formula, space group, case, theory, remark, result
TiNbPd₄, No. 65, -, RPA@r2SCAN, doubtful: the cell and its end members may not have kept one structure, formation energy referenced to the I4/mmm phases of NbPd₂ and TiPd₂ -19.09 meV per atom
Zr₃Ga, No. 221, at the lattice parameters of Zr₃Sn, DFT (PBEsol), -, electron-phonon resistivity at 300 K 37 μΩ-cm
LaCuZn₂Ge, No. 42, -, HSE06 hybrid DFT, -, V/N 19 Å^3/atom
Al₂S₃, No. 12, "(001) biaxial strain, ε = -1%", r2SCAN+D3(BJ), -, V/N 22 Å^3/atom